Simulation summary

When a surface Hf atom (bonded to 6 O, and to Br of the adsorbate; 1.3 Å below the adsorbate-free surface's top heavy atom; one of 4 alike) beside reacted SiBr4 (split into Br3Si (on Hf and O) and Br (on Hf)) on clean monoclinic HfO2(-111) surface (0.76 nm⁻² coverage) is calculated with PBEsol ΔSCF on r2SCAN+rVV10 geometries (remark: its lab check passed, but had no case like this; its calibration, in a metal, may not carry over; other products may be lower; less sure for a transition metal in a compound), the binding energy Eb of the hafnium 4f7/2 level with respect to the vacuum level of the surface without adsorbates (calibrated to one measured line) is 21.23 eV.